DFT results

With r²SCAN+rVV10, we obtain for a Nb atom (in C16H41N4Nb; bonded to 4 N, and to O of the surface) of reacted Nb(NtBu)(NEt2)3 (turned into C16H41N4Nb (with H2 from the slab, on O)) on SiO₂(101) (α-cristobalite, single SiOH: 4.9 nm⁻²) (surface coverage 0.61 nm⁻²) (remark: other products may be lower) a shortest Nb-N bond distance of 1.75 angstrom, a d_max(Nb–N) of 2.38 angstrom, a Nb–O bond length to the surface of 2.01 angstrom and a height above the topmost non-hydrogen atom of the adsorbate-free surface of 1.9 angstrom.